DFT results

Crystal & Space group & System & Method & Incompressibility [GPa] \\
\hline
In$_{2}$MgS$_{3}$ & P$\bar{3}$m1, no. 164 & in the unit cell of MgY$_{2}$S$_{3}$ & PBEsol & 84 \\